[r²SCAN] germanium dangling bond back-bonded to three germanium atoms near the interface of GeO2 with Ge(001), 1.5 Å into the Ge from interface 2, total charge 0, reaction: Ge• + HF → Ge-F + H (remark: one path at one site in one model; not checked against measurements): reaction energy from separated reactants to separated products = 1.29 eV
[HSE06] near-interface Ga dangling bond with three N back-bonds at Al2O3/Al0.25Ga0.75N(0001), 0.9 Å into the Al0.25Ga0.75N from interface 1, the Ga face, (0001), of Al0.25Ga0.75N against Al2O3, total charge 0, reaction: Ga• + HF → Ga-F + H (remark: one path at one site in one model; not checked against measurements): reaction energy from separated reactants to separated products = 0.49 eV
[r²SCAN+rVV10] Si dangling bond (backed by one Ge, one O and one Si) near the interface of HfO2/SiO2 on Si0.5Ge0.5(001) strained to Si, 0.4 Å into the Si0.5Ge0.5 from interface 4, the lower (001) face of Si0.5Ge0.5 against SiO2, total charge 0, reaction: Si• + H2 → Si-H + H (remark: one path at one site in one model; the same calculation in HSE06 missed its lab check): reaction energy from separated reactants to separated products = 1.00 eV
[RPBE] Si dangling bond back-bonded to two Si and one O near the HfSiO4/Si(001) interface, 0.7 Å into the Si from interface 1, the upper (001) face of Si against HfSiO4, total charge 0, reaction: Si• + HF → Si-F + H (remark: one path at one site in one model; not checked against measurements): reaction energy from separated reactants to separated products = 0.27 eV
[HSE06] near-interface Si dangling-bond defect (two Ge neighbors, one O neighbor) in HfO2/SiO2/strained Si0.75Ge0.25(001) (lattice-matched in plane to Si), 0.4 Å into the Si0.75Ge0.25 from interface 4, the lower (001) face of Si0.75Ge0.25 against SiO2, total charge 0, reaction: Si-H + HCl → Si-Cl + H2 (remark: one path at one site in one model; not checked against measurements): reaction energy from separated reactants to separated products = -0.69 eV
[RPBE] silicon dangling bond back-bonded to three silicon atoms near the interface of Si2N2O with Si(001), 1.0 Å into the Si from interface 2, total charge 0, reaction: Si• + H2 → Si-H + H (remark: one path at one site in one model; an end point may not be fully relaxed; the same calculation in HSE06 missed its lab check): reaction energy from separated reactants to separated products = 1.51 eV
[HISS] threefold-coordinated C atom (Si_3≡C•) near the interface of SiO2 on polar 4H-SiC faces, 0.8 Å into the 4H-SiC from interface 2, the C face, (000-1), of 4H-SiC against SiO2, total charge 0, reaction: C• + HCl → C-Cl + H (remark: one path at one site in one model; not checked against measurements): reaction energy from separated reactants to separated products = 2.87 eV
[RPBE] (110) silicon with a SiO2 overlayer, Si dangling bond (backed by three Si, a centre of the Pb family) near the interface, 0.9 Å into the Si from interface 1, total charge 0, reaction: Si• + HF → Si-F + H (remark: one path at one site in one model; not checked against measurements): reaction energy from separated reactants to separated products = 0.54 eV
[HSE06] dangling bond on a Ga atom back-bonded to two As and one O, near the interface between Al2O3 and In0.5Ga0.5As(001) terminated by cations, 0.5 Å into the In0.5Ga0.5As from interface 1, the upper cation-terminated (001) face of In0.5Ga0.5As against Al2O3, total charge 0, reaction: Ga• + HCl → Ga-Cl + H (remark: one path at one site in one model; not checked against measurements): reaction energy from separated reactants to separated products = 0.65 eV